Calculated properties

[OFR2] Mo5Ni2V [P-4m2, no. 115] (remark: doubtful: it includes the strain energy of another functional's geometry): ΔE_mix vs. Pm-3n V3Ni and Pm-3n Mo3Ni = 2.983 meV atom⁻¹